PBEsol ΔSCF on r2SCAN+rVV10 geometries run on hydroxylated monoclinic HfO2 (001) facet with 7.6 μ-OH groups per nm², Si atom (in C3H9Si; bonded to 3 C, and to O of the surface) of the adsorbed product of the step O-H* + SiMe3(NMe2) → O-SiMe3* + HNMe2, adsorbate coverage of 0.95 per nm² (remark: not checked against measurements; the product may have lower forms) finished: chemical shift of the silicon 2p3/2 binding energy relative to Si with one N and 3 C neighbours in N,N-dimethyltrimethylsilylamine vapour = -0.34 eV
rev-vdW-DF2//r2SCAN+rVV10 run on clean Ir(111) surface, reaction MoCl5 → MoCl4* + Cl*, 1.02 nm² supercell (remark: r2SCAN+rVV10 missed its lab check on barriers) finished: E_TS − E_IS, with the adsorbed state as initial state (IS) = 0.18 eV, apparent barrier (transition state vs. separated reactants) = -3.30 eV
rev-vdW-DF2 run on adatom of Cl on free-standing puckered monolayer SnS finished: stable charge state at midgap Fermi level = -1 e
binary-encounter-Bethe (BEB) theory on Hartree-Fock orbitals with an ωB97M-V threshold run on gaseous SiMe(OEt)2, name: diethoxo(methyl)silicon (remark: not checked against measurements) finished: total ionization cross section at an incident electron energy of 8 eV = 0.145 Å², total ionization cross section at an incident electron energy of 10 eV = 0.476 Å², total ionization cross section at an incident electron energy of 12 eV = 0.765 Å², total ionization cross section at an incident electron energy of 15 eV = 1.96 Å², total ionization cross section at an incident electron energy of 20 eV = 5.87 Å², total ionization cross section at an incident electron energy of 30 eV = 12.1 Å²
ωB97X-D3(BJ) run on gaseous SnCl3I⁻, doublet, anion of: trichloroiodotin finished: maximum Hirshfeld spin population ρ_s(Cl) = 0.18, Hirshfeld atomic spin population of iodine = 0.35
dielectric-dependent range-separated hybrid r2SCAN run on an adatom of W on free-standing monolayer h-BN finished: stable charge state at midgap Fermi level = 0.00 e, upper end of the range of stable charges = 1 e, lowest accessible stable charge state q = -1 e
DFT (r2SCAN) run on cubic Pt (space group No. 225), fully relaxed (110)[001] shear deformation (remark: a lower, probably false magnetic state was set aside; sensitive to the electronic smearing) finished: true (Cauchy) shear stress when sheared by 1.4% = 0.71 GPa, true (Cauchy) shear stress when sheared by 3.5% = 1.77 GPa
scalar-relativistic MP2 run on Fe–Ga pair (neutral atoms, isolated), state: lowest found, energy reference: free atoms (remark: not checked against measurements) finished: interaction potential at an internuclear distance of 1 Å = 92.38 eV, interaction potential at an internuclear distance of 1.1 Å = 57.94 eV, interaction potential at an internuclear distance of 1.2 Å = 34.60 eV, interaction potential at an internuclear distance of 1.5 Å = 8.778 eV, interaction potential at an internuclear distance of 1.8 Å = 2.144 eV, interaction potential at an internuclear distance of 2 Å = 0.468 eV
DFT (r2SCAN) run on Cu atom dissolved interstitially in amorphous TiSi2O6, defect charge +1, energetically preferred site of each cell, arithmetic mean over cells (remark: this method missed its lab check; a learned potential made the glass) finished: first-neighbour distance of the Cu atom = 1.84 Å
ωB97M-V//r2SCAN+rVV10 run on methyl-functionalized amorphous SiO2 (model of SiOCH) with 2.8 Si-CH3/nm² and 1.4 OH/nm², reaction O-H* + acetone → O-(acetone·H)*, 1.45 nm² supercell (remark: not checked against measurements; one patch of a glass that a learned potential made; the slab may have a lower form) finished: energy of the adsorbed products relative to the separated reactants = -0.50 eV
DFT (r2SCAN) run on Ga2O3 with an amorphous structure, O atom (bonded to 4 Ga; to 3 Ga without the defect; 2.58 Å from the defect) at interstitial H (charge -1; as H on metal; nearest metals Ga at 1.6 Å, Ga at 2.5 Å, Ga at 2.6 Å, Ga at 2.8 Å and Ga at 3.7 Å) (remark: such values missed their lab check; a learned potential made the glass; usually not the lowest form at this charge; includes a lasting rearrangement of the glass) finished: nuclear quadrupole coupling constant C_Q of ¹⁷O = 2.47 MHz, asymmetry parameter η of the electric field gradient tensor = 0.71
PBEsol + a Boltzmann size-effect model run on cubic LiPt7 (space group No. 225), grain-boundary-free, perfectly rough surfaces (p = 0), orientationally averaged (remark: not checked against measurements; its bulk resistivity comes from a calculation that missed its lab check) finished: 295 K resistivity of a square nanowire, 5 nm × 5 nm cross-section = 19.9 uOhm cm, 295 K resistivity of a square nanowire, 10 nm × 10 nm cross-section = 14.5 uOhm cm, 295 K resistivity of a square nanowire, 20 nm × 20 nm cross-section = 11.8 uOhm cm, 295 K resistivity of a square nanowire, 50 nm × 50 nm cross-section = 10.2 uOhm cm